Simulation summary

Within HSE06+D3(BJ), substitutional S on the Se site (site 1 of 4) in 4H(a)-TaSe2 (1/24 substitution) is found to have a density of states within about 0.4 eV of the Fermi level of 0.548 states/eV per atom.

Within DFT-LDA, a sheet of InPbClI2 (Cmcm) (N = 3 layers) is found to have a mean electron mass of 0.43 electron masses.